formula, case, functional, remark, "log10 of the forward rate coefficient in s⁻¹ per surface site at 200 °C, for unit coverages of the reactants", "log10 of the forward rate coefficient in s⁻¹ per surface site at 300 °C, for unit coverages of the reactants", "log10 of the forward rate coefficient in s⁻¹ per surface site at 400 °C, for unit coverages of the reactants"
reaction Mo(CO)6* + O* → Mo(CO)5* + CO2* on Mo(110) precovered with 4.6 O per nm², 1.75 nm² surface supercell, harmonic transition-state theory on RPBE//rev-vdW-DF2, "the barrier may be too high, as the path starts above the reactants' lowest state; may be too fast, as any rise to the separated fragments isn't counted", -9.5, -5.6, -2.9